Calculated properties

Formula	Space group	Case	Method	Remark	Result
WC	P-6m2	WC-type structure, in shear on (10-10) along [0001], other stresses relaxed	r2SCAN	-	relative change in shear-plane spacing at 1.4% shear strain 0.0 %; relative change in shear-plane spacing at 3.5% shear strain 0.1 %; relative change in shear-plane spacing at 7% shear strain 0.4 %; relative change in shear-plane spacing at 10.5% shear strain 0.9 %; relative change in shear-plane spacing at 12.2% shear strain 1.3 %; relative change in shear-plane spacing at 14% shear strain 1.7 %
Nb interstitial in a-Pd80Si20	-	optimized from starting points in the largest free-volume pockets, avg. over sites	r2SCAN	not checked against measurements; a learned potential made the glass	solution energy with respect to elemental bulk Nb 0.08 eV
Si3Ge (P-4m2) doped with boron to 3.8×10²⁰ cm⁻³ (1.04% of the silicon sites)	-	ordered alloy, periodic neutral doping, site next to 4 Si atoms, host r2SCAN lattice (no dopant-induced strain), site symmetry -42m, without spin-orbit coupling	TASK on r2SCAN geometries	the same calculation in HSE06 missed its lab check; another form is close in energy, and other methods may prefer it	m_opt (pristine host, rigid-band model, equal hole density) 0.295 m_0; bare plasma energy for the same number of holes in the rigid bands of the undoped host 1.33 eV
bare TiO2 rutile (110) surface	-	surface Ti atom (bonded to 5 O, and to O of the adsorbate; 1.3 Å below the adsorbate-free surface's top heavy atom; one of 2 alike) beside reacted HCOOH (split into CHO2 (on Ti) and H (on O)), adsorbed at an areal density of 0.87/nm²	r2SCAN on r2SCAN+rVV10 geometries	other products may be lower	ground-state Bader charge of Ti 2.34 e
bare Cu(111)	-	I atom (bonded to 3 Cu of the surface; one of 3 alike) of reacted SbI3 (split into Sb (on Cu) and 3 × I (on Cu)), coverage 1.14 per nm²	r2SCAN+rVV10	other products may be lower	smallest r(I–Cu) to a substrate atom 2.66 Å; maximum I–Cu bond distance to the substrate 2.67 Å; height above the topmost non-hydrogen atom of the adsorbate-free surface 2.3 Å
reactant complex of the gas-phase protolysis Cu(iPr-amd) + HN(CH3)2 → Cu(N(CH3)2) + HiPr-amd	-	singlet; HiPr-amd: N,N'-diisopropylacetamidine, iPr-amd: N,N'-diisopropylacetamidinate	PW6B95-D3(BJ)//ωB97X-D3(BJ)	not checked against measurements	relative enthalpy at 298 K (vs. separated reactants) -121.3 kJ/mol
an adlayer of CuCp on Al/Cu-terminated θ-CuAl2(101)	-	1.88 nm² cell	rev-vdW-DF2	-	electron work function at a surface coverage of 3.2 nm⁻² 4.23 eV; Δq_Bader per adsorbate (mean, negative for electron gain) at 3.2 nm⁻² -1.12 e; electron work function at a surface coverage of 4.3 nm⁻² 4.45 eV; Δq_Bader per adsorbate (mean, negative for electron gain) at 4.3 nm⁻² -0.86 e; electron work function at a surface coverage of 5.3 nm⁻² 4.81 eV; Δq_Bader per adsorbate (mean, negative for electron gain) at 5.3 nm⁻² -0.59 e
zincblende zinc telluride	-	Rh on the Zn site	r2SCAN+rVV10	this charge state isn't settled	nearest-neighbour Rh–Te distance, charge state +1 2.61 Å; magnitude of the Rh displacement from its lattice site for defect charge +1 0.06 Å